First-principles data

Formula, Space group, System, Functional, Average volume per atom [Å^3/atom]
ThB2C, Cmmm, -, r2SCAN+rVV10, 12.6
Mg2CdCl6, P-31m, -, HSE06+D3, 22.5
NiGa12O19, R-3, -, r²SCAN, 10.4
Be4O3(SeO4), P1, -, r²SCAN, 10.2
Hf4Ta3Mo4Os, C2/m, -, r²SCAN, 18.4
Fe3Co2, I4/mmm, -, r²SCAN, 11.5
ThSc2Pd, Cmcm, -, r²SCAN, 24.0
LiTcO2, R-3m, -, SCAN, 8.7
Tl5SrTiVS8, P21, -, r2SCAN+rVV10, 26.8
Li2LuCu2Te4, P-3m1, -, optB86b-vdW, 23.7
YMgGe, P-62m, -, r²SCAN, 22.1
NbReSe4, Pmma, -, HSE06+D3, 19.2
WRuGe, F-43m, -, HSE, 16.6
HfSnO3, R-3c, spin-restricted, r²SCAN, 13.7
AgAu4I3Br2, C2221, -, HSEsol, 32.0
ZnSnN2, Pmc21, -, r²SCAN, 13.5